First-principles data

compound; space group; functional; remark; result; experiment
rhombohedral Sn21O20H14Cl16; R32, rhombohedral; r2SCAN; -; crystal density 4.34 g cm⁻³; density = 4.42 g/cm³
KNb8O14; Pbam; r2SCAN; -; crystal density 5.88 g cm⁻³; -
rhombohedral Ag8SeF6; R-3, rhombohedral; r2SCAN; elastically unstable; crystal density 7.15 g cm⁻³; -
monoclinic iron tantalum oxide Fe2Ta2O7; C2/m, monoclinic; r²SCAN+U; -; crystal density 6.34 g cm⁻³; -
trigonal Ag2Ga7 intermetallic; P-31m, trigonal; r2SCAN; -; crystal density 7.45 g cm⁻³; -
tetragonal iron(II) niobate; P42/mnm, tetragonal; r²SCAN+U; -; crystal density 5.36 g cm⁻³; -
tetragonal SrZn2InAl intermetallic; I4mm, tetragonal; r2SCAN; -; crystal density 5.31 g cm⁻³; -
orthorhombic barium zinc fluoride Ba2Zn2F9; Pnma, orthorhombic; r2SCAN; -; crystal density 5.20 g cm⁻³; -
orthorhombic ScCuSrTeS2; Cmcm, orthorhombic; r2SCAN; elastically unstable; crystal density 4.48 g cm⁻³; -
monoclinic Ir3RuCa2Ba6O18; Cm, monoclinic; r2SCAN; -; crystal density 7.05 g cm⁻³; -
tetragonal ZrZn2Al5 intermetallic; I4/mmm, tetragonal; r2SCAN; -; crystal density 4.52 g cm⁻³; -
orthorhombic UPt2 intermetallic; Cmcm, orthorhombic; r2SCAN; -; crystal density 17.7 g cm⁻³; -
MgMn5S8; I-4m2; r2SCAN; -; crystal density 3.46 g cm⁻³; -
rhombohedral silver cyanide; R3m, rhombohedral; r²SCAN+rVV10; elastically unstable; crystal density 4.43 g cm⁻³; density = 3.95 g/cm³ (given as specific gravity)
Ga2Mo3O12; Pbcn; r2SCAN; -; crystal density 3.79 g cm⁻³; -
monoclinic ordered La2Sn0.5Si0.5; P21/m, monoclinic; r2SCAN; -; crystal density 6.21 g cm⁻³; -
Nb3CrMn8; Cm; r2SCAN; -; crystal density 7.32 g cm⁻³; -
orthorhombic V2RuIr intermetallic; Amm2, orthorhombic; r2SCAN; -; crystal density 12.1 g cm⁻³; -
tetragonal RbLaSiC4N8; I-4, tetragonal; r2SCAN; elastically unstable; crystal density 2.75 g cm⁻³; -
CeAg2In; Fm-3m; r2SCAN; -; crystal density 8.60 g cm⁻³; -
monoclinic C4H3BrN2O; P21/c, monoclinic; r²SCAN+rVV10; -; crystal density 2.36 g cm⁻³; -
Cs9Tl4O3; I23; r2SCAN; -; crystal density 5.54 g cm⁻³; -
rhombohedral strontium tantalum fluoride SrTaF6; R-3m, rhombohedral; r2SCAN; -; crystal density 3.77 g cm⁻³; -
cubic lanthanum cobalt antimonide La12Co6Sb; Im-3, cubic; r2SCAN; -; crystal density 6.70 g cm⁻³; -
rhombohedral CaMgAu4Sn2 intermetallic; R-3m, rhombohedral; r2SCAN; elastically unstable; crystal density 10.8 g cm⁻³; -
Ca2CuAu3Ga4; P-4m2; r2SCAN; -; "crystal density 8.59 g cm⁻³; bulk modulus (K) 82.9 GPa"; -
AgBiSnTe3; P21/m; r²SCAN+rVV10; -; crystal density 7.35 g cm⁻³; -
Mg8Pd2Sn; Imm2; r2SCAN; -; crystal density 3.95 g cm⁻³; -
monoclinic silver vanadium oxide Ag2V2O7; C2/m, monoclinic; r2SCAN; -; crystal density 4.73 g cm⁻³; -
monoclinic Ca8CuAu2 intermetallic; Cm, monoclinic; r2SCAN; -; crystal density 3.62 g cm⁻³; -
Ag2TaF8; C2/m; r²SCAN+rVV10; -; crystal density 5.80 g cm⁻³; -
hexagonal gadolinium iron aluminum sulfide Gd3FeAlS7; P63, hexagonal; r2SCAN; -; crystal density 5.16 g cm⁻³; -